First-principles data

With mBEEF, we obtain for BaAgAuF12 (space group Pmm2, #25) (remark: doubtful: it includes the strain energy of another functional's geometry) an energy of mixing from BaAu2F12 and BaAg2F12 in the P-4m2 structure of -0.874 meV/atom.